Computed values

Formula & System & Functional & Remark & Relative potential energy (reference: substrate at rest, projectile far from the surface) [eV] \\
\hline
(100) face of TiN with no adsorbed species & one impact of a neutral 15 eV Ar atom, along the surface normal, aimed 0.1 Å off the outermost atom (N), line of flight 0.10 Å from N at the top and 0.10 Å from Ti 2.2 Å down from the top, substrate at 0 K, at maximum projectile force & r²SCAN & not checked against measurements; one trajectory, not a mean & 10.09 \\
dimerized Si$_{0.5}$Ge$_{0.5}$(100) (2×1) with one Cl adsorbed on every dimer atom & one impact of a neutral 50 eV Ar atom, incident at 75° from the normal, on a line that passes 1.96 Å from Cl 2.0 Å above the top and 1.78 Å from Cl 1.9 Å above the top, slab at 0 K, at the moment of the greatest force on the projectile & r²SCAN & not checked against measurements; one trajectory, not a mean & 2.86 \\
bare m-HfO$_{2}$($\bar{1}$11) surface & one impact of a neutral 25 eV F atom, at normal incidence, lateral offsets 0.80 Å from O (1.2 Å down from the top) and 1.59 Å from Hf (1.2 Å down from the top), surface at 0 K, at F$_{max}$ on the projectile & RPBE on r2SCAN geometries & not checked against measurements; one trajectory, not a mean & 10.12 \\
rearranged form of bare β-Si3N4(0001) & one impact of a neutral 25 eV Ar atom, incident along the normal, aimed at a point 0.1 Å from the middle of the widest gap between the top atoms, on a line that passes 0.24 Å from N 1.7 Å below the top and 1.54 Å from Si 1.9 Å below the top, slab at 0 K, at the moment of the greatest force on the projectile & PBEsol on r2SCAN geometries & not checked against measurements; one trajectory, not a mean & 9.47 \\